Computed values

At the r²SCAN+rVV10 with HSE06 band edges level, Ge(100) (Fd-3m)/ThOSe(001) (P4/nmm) shows a valence band step from ThOSe to Ge of 1.21 eV and a conduction band step from ThOSe to Ge of 0.567 eV.